crystal; case; theory; remark; d_Si-S (new bond, product state) [Å]
amorphous SiO2 with 4.1 OH/nm²; reaction OH* + BuSH → SBu* + H2O (BuSH = butanethiol), 1.45 nm² periodic slab model; r2SCAN+rVV10; "one patch of a glass that a learned potential made; the slab has a lower form"; 2.12
a-Si3N4 with 4.3 NH2/nm² and 4.3 NH/nm²; reaction NH2* + HexSH → C6H13S* + NH3 (HexSH = hexanethiol), 1.16 nm² periodic slab model; r2SCAN+rVV10; "its edge-sharing tetrahedra may be unusually reactive; one patch of a glass that a learned potential made; the slab has a lower form"; 2.16
amorphous Si2N2O substrate exposing 1.7 NH2, 3.4 OH and 3.4 NH sites per square nanometer; reaction OH* + BuSH → SBu* + H2O (BuSH = butanethiol), 1.18 nm² periodic slab model; r2SCAN+rVV10; "its edge-sharing tetrahedra may be unusually reactive; one patch of a glass that a learned potential made; the slab has a lower form"; 2.16